DFT results

| Compound | Space group | Case | Theory | Remark | Result |
|---|---|---|---|---|---|
| wurtzite aluminium nitride | P63mc | neutral aluminum vacancy, 36-atom supercell | r2SCAN | - | net spin moment of the cell 3 μB; largest spin moment on one atom 0.460 μB |
| Bi2AlIn | R-3m | (11-20)-oriented surface, 8.5-Å-thick slab | LDA | doubtful: it includes the strain energy of another functional's geometry | surface energy 0.55 J/m² |
| MnCo | Pm-3m | (110) surface, 7.9 Å film | r2SCAN | - | density of states within about 0.2 eV of the Fermi level 0.892 states/eV per atom; spin polarisation near the Fermi level 43.87 %; largest spin moment on one atom 3.714 μB |
| IrWO4 | P21/c | (001)-oriented surface, 5.2-Å-thick slab | PBEsol | - | mean distance to the nearest neighbour 1.883 Å; distance between the film's outermost nuclei 4.222 Å; shortest distance between two atoms 1.842 Å |